Computed values

Formula	Symmetry	System	Theory	Calculated widest band gap in the vicinity of the Fermi level [eV]	Calculated energy gap between occupied and unoccupied states [eV]
PbCdSn2Se4	P-1, #2	neutral interstitial copper atom (Cu_i), 32-atom cell	HSE06	0.667	0.000